First-principles data

Q: What does PBEsol on HSE06 geometries give for the magnesium-germanium pair (Mg_{Al}–Ge_{Al}) in wurtzite aluminum nitride (charge +1, spin 1/2, about Cs symmetry, nucleus: Al with 4 N at 1.87 to 1.91 Å, 1.91 Å from the atom with the most spin, mean of 2 alike) (remark: the isotropic part lacks core polarization)?
A: The isotropic ²⁷Al hyperfine coupling a is -15.3 MHz and the axial ²⁷Al hyperfine coupling b (A∥ = a + 2b) is 0.47 MHz.

Task: estimate the DD-PBE0 on HSE06 geometries result for calcium at the aluminum position (Ca_{Al}) in alpha-alumina (charge 0, spin 1/2, about C1 symmetry, nucleus: Al with 6 O at 1.85 to 1.97 Å, 2.85 Å from the atom with the most spin) (remark: the isotropic part lacks core polarization).
Answer: isotropic ²⁷Al hyperfine coupling a -11.2 MHz and axial ²⁷Al hyperfine coupling b (A∥ = a + 2b) 0.73 MHz